Computed values

compound & space group & case & functional & remark & result \\
\hline
trigonal HfSn$_{2}$Se$_{6}$ & #162 & two-dimensional (2D) nanosheet, 2-layer & HSE06+D3 & - & E$_{vac}$ − E$_{CBM}$ 5.57 eV \\
tetragonal Ag$_{9}$Cu(110) & #83 & 4.5 Å thick film & r2SCAN meta-GGA & doubtful: the k-mesh, or the interpolation on it, may be too coarse & vacuum work function 4.07 eV \\